We ran TASK on W_Ga near the interface of an a-SiO₂ layer on a-InGaZnO₄ (model #2) (a-InGaZnO₄ side of interface 1, d = 2.5 Å) (remark: one site in one model; the glass itself may hold the carrier; includes a wider rearrangement of the stack; the same calculation in HSE06 missed its lab check) and found that its (+3/+2) charge transition level above the VBM of amorphous InGaZnO₄ is 2.11 eV. When an O vacancy with 2 N in place of 2 O beside it near the interface of amorphous Al2O3 on amorphous InGaZnO4 (2.4 Å into the amorphous InGaZnO4 from interface 1) is calculated with HSE (remark: one site in one model; one charge is only metastable; the glass itself may hold the carrier; a nearby site is lower; a lower state of another sort isn't counted; the defect moves or rebonds away from this site; includes a wider rearrangement of the stack; this method missed its lab check), the (+2/+1) charge transition level above the VBM of amorphous InGaZnO₄ is 3.49 eV.